DFT results

1. amorphous In-Ga-O with In:Ga = 3:1, In atom (bonded to 5 O; to 6 O without the defect; 2.28 Å from the defect) at an O vacancy (charge +2; the missing O was bonded to 3 In; nearest metals In at 2.3 Å, In at 2.5 Å, In at 2.6 Å, In at 2.6 Å and Ga at 3.5 Å): HSE06 on r2SCAN geometries (remark: such values missed their lab check, which had only other elements; a learned potential made the glass) ¹¹⁵In nuclear quadrupole coupling constant (C_Q) -208 MHz